According to r²SCAN, MgRh4Ga3 in R-3m has a resistivity at 300 K with current parallel to a of 4.3 μΩ-cm and a c-axis resistivity at 300 K of 4.6 μΩ-cm.